First-principles data

We ran DFT (PBEsol) on F_N in the TiN(001)/m-HfO2(010)/TiN(001) stack (in the electrode's outer plane at interface 1, at a site bonded to 5 Ti, 9.4×10¹³ per cm²) (remark: one site in one model; not checked against measurements) and found that its defect formation energy for electrons exchanged with the electrode Fermi level, with respect to F2 and N2 molecules is -1.40 eV.